Q: What does HSE06 give for MgNi2Cl6 (magnesium nickel chloride) (space group No. 12)?
A: The calculated E_gap is 4.40 eV.

Task: estimate the r2SCAN result for intermetallic CaPt4Au8 (space group No. 139).
Answer: DOS(EF) 0.47 per eV per atom